Simulation summary

DFT (PBEsol) predicts that NaAgZnSnS4 in I-4 (+3% biaxial strain in the (100) plane) has a computed band-gap energy of 0.7 eV.

HSE06 hybrid DFT predicts that Zr6CN4O in C2 (-1.5% biaxial strain in the (001) plane) has a computed band-gap energy of 0.0 eV.

HSE06 hybrid DFT predicts that YPt2Ge2 in P4/nmm (at 6 GPa) has a computed band-gap energy of 0.0 eV.

HSE06 hybrid DFT predicts that YBa2Ag3O6 in P4/mmm (at 4 GPa) has a computed band-gap energy of 0.0 eV.

AM05 gives tetragonal zircon bismuth vanadium tetraoxide (-1.2% biaxial strain in the (001) plane) a computed band-gap energy of 2.5 eV.

evGW@r²SCAN gives KTlO in C2/m (-3.6% uniaxial strain along [010]) a computed band-gap energy of 2.4 eV.

DFT (PBEsol) gives SrCuCl4 in I4/mcm a computed band-gap energy of 0.0 eV.

HSE06 hybrid DFT predicts that Hf4SiC3 in P63/mmc has a computed band-gap energy of 0.0 eV.